Calculated properties

When a freestanding sheet of WTe2 (biaxial strain ε_∥ = +0.75%) is calculated with PBE+SOC, the m_e* is 0.36 m_e.
When monoclinic ordered Ge0.5Si0.5O2 in P2 (-1.5% uniaxial deformation along [001], cell otherwise fixed) is calculated with mBJ, the m_e* is 0.63 m_e.
We ran r²SCAN on cubic ordered Ba0.5Sr0.5TiO3 in Fm-3m (+0.5% [110] uniaxial strain) and found that its cell volume per atom is 12 Å³ per atom.
When orthorhombic Hf3Si3N8 in Imm2 is calculated with DFT-LDA, the cell volume per atom is 11 Å³ per atom.
When RuNi3Si8 in Cmmm is calculated with GFN1-xTB (tight binding) (remark: without LO-TO splitting), the ω_max(Γ) is 302 1/cm.
When otavite (CdCO3) is calculated with GGA-PBEsol, the m_e* is 0.56 m_e.
When monoclinic GeSi2N4 in Pm (+3% uniaxial deformation along [010], cell otherwise fixed) is calculated with GFN1-xTB (tight binding), the E_strain is 10.84 meV atom⁻¹ and the stress along the uniaxial loading direction (positive for tension) is 9.562 GPa.
We ran GGA-PBEsol on monoclinic PtPdSi2 in P2_1/m ((001) in-plane biaxial strain of -2%) and found that its cell length a is 5.434 Å, its length of lattice vector b is 3.479 Å, its lattice parameter c is 6.107 Å, its ρ is 10.29 g cm⁻³, its mean nearest-neighbour distance is 2.413 Å and its shortest Si–neighbor distance in the first coordination shell is 2.405 Å.